Calculated properties

Compound, Case, Functional, Remark, Upper limit of log10 k∞ (k∞ in s⁻¹) at 200 °C, Upper limit of log10 k∞ (k∞ in s⁻¹) at 300 °C, Upper limit of log10 k∞ (k∞ in s⁻¹) at 400 °C
the gas-phase reaction Ir(allyl)(chd) → Ir(allyl) + chd, "chd: 1,3-cyclohexadiene", a collision-limit estimate on ωB97M-V//PBE0-D3(BJ), not checked against measurements, -15.5, -9.4, -5.1